Computed values

Pt(CH₂CHCH₂)(CH₂CHCH)* → Pt(CH₂CHCH₂)* + CH₂CHCH* step on the Si-terminated PtSi(011) surface, indexed with b < a < c
functional: rev-vdW-DF2
remark: the barrier may be far too high, as the path may not begin at the reactant's lowest pose
magnitude of the imaginary vibrational wavenumber at the saddle point, slab kept rigid: 37 cm^-1
zero-point vibrational energy correction to the forward reaction barrier: -0.02 eV

reaction Ru(cymene)(chd)* → Ru(chd)* + cymene* on Ru(10-15), chd: 1,3-cyclohexadiene, cymene: p-cymene
functional: rev-vdW-DF2
remark: the barrier may be too low, as DFT didn't follow the whole path
magnitude of the imaginary vibrational wavenumber at the saddle point, slab kept rigid: 53 cm^-1
zero-point vibrational energy correction to the forward reaction barrier: -0.06 eV